crystal; space group; theory; remark; result
Mg2Zn2S3Te; R3m, #160; DFT (LDA); -; E_f -0.9 eV atom⁻¹
Hg5S4Te; R3m, #160; DFT-PBEsol; -; V/N 27 A^3/atom
InAlGa2TeSe3; Cm; r²SCAN+D3(BJ); without LO-TO splitting; top zone-centre optical mode 378 cm-1
HfZr3Al4; Cm, #8; DFT (r2SCAN); -; E_f -0.5 eV atom⁻¹